## rhombohedral LiSbF6 in R-3
r²SCAN results
ΔE_f: -2.74 eV atom⁻¹

## tetragonal Pd13Co2Ti2Hf3 in P4/mmm
PBEsol+DMFT at 600 K with a fixed double counting results
magnetic-ion share of the DMFT DOS at the gap edge where that share is smaller (0 if gapless or if a wide band sets the gap): 0.00 %

## ScTiOsO6 in P1
r2SCAN+U results
energy lowering from the most stable collinear to a spiral spin structure: 0.8 meV per magnetic atom
spin-spiral period length 2π/q: 20 Å
angular deviation δθ from collinearity for the nearest twisted spin pair in the magnetic spiral: 73 °
spin-spiral twist rate q: 182 ° per nm

## orthorhombic LiCs2Cl3 in Pnma
PBE0 results
total magnetic moment per atom: 0.00 μB/atom